Compound & Space group & Method & Result \\
\hline
D022 TiAl3 & I4/mmm & DFT-r2SCAN & R at λ = 450 nm 53 %; R at λ = 550 nm 58 %; R at λ = 633 nm 50 %; R at λ = 650 nm 50 % \\
Cu4Au2Al & Cmmm & DFT-r2SCAN & volume per atom 14.2 Å³/atom \\
Cs2UW3O12 & P2/m & r2SCAN+U & mean atoms-in-molecules (AIM) charge on Cs 0.92 e; mean atoms-in-molecules (AIM) charge on U 2.86 e; mean atoms-in-molecules (AIM) charge on W 3.17 e; mean atoms-in-molecules (AIM) charge on O -1.18 e \\
Nb$_5$Mo$_4$Mn & P4/mmm, no. 123 & DFT-r2SCAN & volume per atom 16.5 Å³/atom \\